Calculated properties

formula	space group	system	method	mean density of states in a window of roughly ±0.4 eV centred on EF [states/eV per atom]
Sc₄HfN₄	I4/m, #87	zirconium replacing hafnium, on 1 of 4 sublattice sites	MS-PBEl	0.319
Y2PdAuAl4	Pm	-	r²SCAN	0.266
V₂CoPd	P4/mmm, #123	cadmium replacing palladium, on 1 of 8 sublattice sites	SG4	1.094
Sr₂TaO₄	I4/mmm, #139	neutral oxygen vacancy defect (next to 1 Ta), supercell of 35 atoms	N12	0.280